1. SrCdO2 (space group R-3m): DFT-LDA average electron effective mass 0.27 m_e
2. cubic ZrO2 (space group Fm-3m): r2SCAN meta-GGA average electron effective mass 0.85 m_e
3. dirubidium telluride (space group P63/mmc), at 1.5 gigapascals: DFT-LDA average electron effective mass 0.22 m_e
4. Y3NbO7 (space group Cmmm), at 20 gigapascals: PW91 (remark: doubtful) average electron effective mass 0.91 m_e
5. tungstyl chloride (space group Pmc21), uniaxial strain ε = -3% along [100]: r2SCAN+rVV10 (remark: doubtful) average electron effective mass 0.69 m_e
6. Mg4CdTe5 (space group R3m): r2SCAN meta-GGA average electron effective mass 0.18 m_e
7. SiO2 (space group P6322), +1.5% biaxial strain in the (11-20) plane: r2SCAN meta-GGA average electron effective mass 0.57 m_e [measured: SiO2 (amorphous): electron mass = 0.5 m_e (film, tunnelling effective mass, thermally grown thin oxide, Fowler-Nordheim tunnelling)]
8. MgAl2O4 (space group R3m): LAK average electron effective mass 0.39 m_e
9. h-BN (space group P63/mmc), -1% uniaxial strain along [1-100]: rev-vdW-DF2 average electron effective mass 0.52 m_e
10. Y2Mn2O7 (space group Fd-3m): LDA+U average electron effective mass 0.84 m_e
11. Y2Sc2GaN5 (space group R3m), same cell size and shape as Y2Sc2InN5: GGA-PBEsol average electron effective mass 0.29 m_e
12. CsKSnCl6 (space group F-43m), -0.8% uniaxial strain along [001]: GGA-PBE average electron effective mass 0.60 m_e
13. La2PbTiO6 (space group I4/m): GGA-PBE average electron effective mass 1.16 m_e
14. zircon-type scandium(III) phosphate: GGA-PBEsol (remark: doubtful) average electron effective mass 2.41 m_e
15. Al3N2P (space group Imm2): mBJ average electron effective mass 0.35 m_e
16. rubidium tin tribromide (space group Pm-3m), (111) biaxial strain, ε = -1%: GGA-PBE average electron effective mass 0.12 m_e